Crystal	Symmetry	Case	Functional	Remark	Surface energy [J/m2]
Ti4FePd3	P4/mmm	(110) surface, 6.0 Å film	DFT-r2SCAN	-	1.93
Ni2Cu3Al3	P-62m, #189	(10-10)-oriented surface, 16.8 Å thin film	DFT-PBEsol	-	2.11
ThCr2Si2-type TbIr2Si2	-	(100)-oriented surface, 8.1 Å thin film	DFT-PBEsol	-	2.31
Zn3SeTe2	Cc, #9	(010)-oriented surface, 6.3 Å thin film	DFT (LDA)	doubtful: it includes the strain energy of another functional's geometry	0.46